Simulation summary

According to HSE06, K on Al's site in wurtzite AlN [P63mc] (charge +1, spin 3/2, about C3v symmetry, nucleus: N with 4 Al at 1.86 to 1.90 Å, 2.77 Å from the atom with the most spin, mean of 6 alike) (remark: a state with opposed spins is lower; the ground state is unsure) has a ¹⁴N HFC principal value Aii (lowest in magnitude) of 0.62 MHz, an intermediate-magnitude principal value of the ¹⁴N hyperfine tensor of 0.64 MHz, a principal ¹⁴N hyperfine coupling constant of largest magnitude of 3.38 MHz and a core contribution to A_iso(¹⁴N) of -0.84 MHz.

According to HSE06, a Mn-on-B substitution (MnB) in BN [F-43m] (charge +2, spin 1, about Td symmetry, nucleus: N with 3 B at 1.58 Å and 1 Mn at 1.73 Å, 1.73 Å from the atom with the most spin, mean of 4 alike) has a ¹⁴N HFC principal value Aii (lowest in magnitude) of -1.04 MHz, an intermediate-magnitude principal value of the ¹⁴N hyperfine tensor of -1.04 MHz, a principal ¹⁴N hyperfine coupling constant of largest magnitude of -9.01 MHz and a core contribution to A_iso(¹⁴N) of 2.44 MHz.